Calculated properties

Q: What does PBEsol+D3(BJ)-ATM give for ordered Ge0.75Si0.25(11-20) surface (R3m) (11.8 Å layer with hydrogen surface passivation)?
A: The electron affinity (EA) is 3.5 eV.

Task: estimate the PW91 result for a 2D sheet of PbHgTe2 (R3m) (2 monolayers).
Answer: electron affinity (EA) 4.7 eV

As measured, TiO2 (phase not stated) has an electron affinity of 4.2 eV (approximate, solar cell photoanode).
Task: estimate the HSE03 result for titania(010) surface (Pnma) (slab thickness = 3.8 Å).
Answer: electron affinity (EA) 3.9 eV

Q: What does PBE give for a 2D sheet of GeBiSbTe4 (R3m) (1L nanosheet) (remark: doubtful)?
A: The electron affinity (EA) is 4.2 eV.